Calculated properties

bare C54-TiSi2(001), surface Ti atom (bonded to 8 Si, and to As of the adsorbate; level with the adsorbate-free surface's top heavy atom) beside intact adsorbed AsH3, coverage 0.64 per nm² by RPBE ΔSCF on r²SCAN+rVV10 geometries (remark: its lab check passed, but had no case like this; the thin slab distorts; the surface is metastable, as it has a lower form; at best metastable, as a reacted form is lower) => Ti 2p3/2 binding energy shift relative to the substrate peak 0.35 eV
clean TiN(100) slab, surface Ti atom (bonded to H and 5 N; 0.1 Å above the adsorbate-free surface's top heavy atom) beside adsorbed atomic H, θ = 0.86 nm⁻² by PBEsol ΔSCF on r²SCAN+rVV10 geometries (remark: its lab check passed, but had no case like this) => Ti 2p3/2 binding energy shift relative to the substrate peak 0.13 eV